{"formula": "TaNb2Se6H3", "sg": "Cm", "xc": "HSE06+D3", "B0 [GPa]": 47}
{"formula": "Ba2AuO2F", "sg": "R-3m", "xc": "SevenNet-0+D3(BJ) (machine-learned potential)", "B0 [GPa]": 48}
{"formula": "orthorhombic Sr2SiO4 (strontium orthosilicate)", "sg": "Fddd", "xc": "PBEsol", "B0 [GPa]": 91}
{"formula": "monoclinic LaY5As5P", "sg": "Cm", "xc": "PET-MAD-S 1.6 (machine-learned potential)", "B0 [GPa]": 73}